{"compound": "Ru at the Σ19 (116)[1-10] symmetric tilt grain boundary in bcc Mo", "system": "substituting for Mo, 1.63 solute atoms per nm²", "method": "r2SCAN + Landauer transport", "remark": "this method missed its lab check on pure metals' clean boundaries; may not be converged", "change in specific resistance relative to the clean grain boundary [fΩ m²]": -0.016, "Sharvin-corrected specific resistance [fΩ m²]": 0.835, "average electron reflection coefficient [%]": 50.8, "Landauer–Büttiker conductance per unit area [×10¹⁵ S/m²]": 0.6079}
{"compound": "reaction Hf(N(CH3)2)2(NH2)* → Hf(N(CH3)2)(NH2)* + N(CH3)2* on Hf/N-terminated HfN(100)", "method": "RPBE//rev-vdW-DF2", "remark": "this method puts whole depositions too far uphill; the program warned about an electronic state", "ΔE of reaction with adsorbates at infinite separation [eV]": -0.20}
{"compound": "gas-phase reaction Al(N(CH3)2)3 → Al(N(CH3)2) + CH3N(CH3)N(CH3)CH3", "method": "PBE0-D3(BJ)", "remark": "not checked against measurements", "enthalpy change for the reaction at 298 K [kJ/mol]": 347.7, "ΔS_rxn (298 K, 1 bar) [J/(mol K)]": 167}
{"compound": "a Ge dangling bond (backed by two Ge and one O) near the interface of Al2O3 on Ge(001)", "system": "0.2 Å into the Ge from interface 2, the lower (001) face of Ge against Al2O3", "method": "HSE", "remark": "one site in one model; a metastable level; this method failed its lab check on Si and SiC", "E − Ev of Ge for the vertical 0 → -1 transition [eV]": 0.67, "structural relaxation energy after vertical charging, q = 0 to q = -1 [eV]": 0.51, "offset ΔQ of the potential energy minima in the configuration coordinate diagram, 0/-1 [amu^½ Å]": 5.1}
{"compound": "clean monoclinic ZrO2(-111)", "system": "ordered monolayer of the thiol C2H6S (R-SH → RS* + H*, R = ethyl, H* on a surface anion)", "method": "BEEF-vdW on rev-vdW-DF2 geometries", "remark": "this kind of calculation missed its lab check; at one density or more, protons moved, so the layer isn't quite the equation's product", "packing density with the lower energy per molecule (2.25 vs. 4.51) [molecules/nm²]": 2.25}
{"compound": "amorphous 2:3:1 indium-gallium-zinc oxide", "system": "O atom (bonded to 2 In, 1 Ga and 1 Zn; 3.59 Å from the defect) at interstitial H (charge -1; as a hydroxyl; nearest metals Ga at 2.3 Å, Ga at 2.4 Å, Ga at 2.5 Å, In at 2.5 Å and In at 2.8 Å)", "method": "HSE06 on r2SCAN geometries", "remark": "such values missed their lab check; a learned potential made the glass; it may ionize in a larger cell; metals trap two of the electrons, and in HSE06 such forms are almost never as stable as charge +1", "C_Q(¹⁷O) [MHz]": 3.06}
{"compound": "2H-WS2", "space_group": "P63/mmc", "system": "Au on W's site", "method": "HSE", "remark": "spin-orbit coupling matters here, and is left out; less sure for a partly filled d or f shell", "(0/-) charge transition level above the VBM [eV]": 0.50, "(0/-) charge transition level below the CBM [eV]": 1.09}
{"compound": "cyclo[CH2CH2CH2CH2CHCH] adsorbed on Si-terminated C54-TiSi2(111)", "method": "detailed balance with unit sticking on optB88-vdW//rev-vdW-DF2", "remark": "the same calculation in rev-vdW-DF2 missed its lab check on binding energies", "log10(k_des/s⁻¹) at 200 °C": 9.4, "log10(k_des/s⁻¹) at 300 °C": 10.8, "log10(k_des/s⁻¹) at 400 °C": 11.8}
{"compound": "cubic Si", "space_group": "Fd-3m", "system": "brittle cleavage along a (111) sheet of S solutes occupying Si lattice sites, 1.95 S atoms/nm² (1 per 4 primitive surface cells), charge-neutral supercell, cleaved between atomic layers 2.36 Å apart, S on the relaxed cleavage surface", "method": "r²SCAN", "remark": "may depend on the slab's thickness; may be a surface state", "vacuum-referenced binding energy of the highest occupied state of the S-bearing face [eV]": 5.43}
{"compound": "an adlayer of C6H6 on Si-terminated Mo5Si3(110)", "system": "1.68 nm² cell", "method": "rev-vdW-DF2", "work function Φ at 0.6 nm⁻² [eV]": 4.69, "Bader net charge per adsorbed species (mean) at 0.6/nm² [e]": 0.02, "work function Φ at 1.2 nm⁻² [eV]": 4.60, "Bader net charge per adsorbed species (mean) at 1.2/nm² [e]": -0.01, "work function Φ at 1.8 nm⁻² [eV]": 4.59, "Bader net charge per adsorbed species (mean) at 1.8/nm² [e]": -0.02}
{"compound": "aqueous species Ag(C6H5N3)(H2O)3⁺", "system": "roughly tetrahedral, singlet, ligand bound by 1 ring N, protonated at ring N; ligand, in any protonation state: benzotriazole", "method": "ωB97M-V/SMD//B3LYP-D4 with 12 explicit outer waters", "net IAO charge on the outer-sphere waters [e]": 0.23}
{"compound": "α-cristobalite SiO2(101) surface with 4.9 single silanol groups per nm²", "system": "Hf atom (bonded to 4 O, and to O of the surface) of intact adsorbed Hf(OEt)4, surface concentration Γ = 0.61 nm⁻²", "method": "r2SCAN+rVV10", "remark": "at best metastable, as a reacted form is lower", "minimum bond distance r_min(Hf–O) [Å]": 1.91, "length of the longest hafnium–oxygen bond [Å]": 2.03, "Hf–O(surf) bond length [Å]": 2.39, "height above the topmost non-hydrogen atom of the adsorbate-free surface [Å]": 2.1}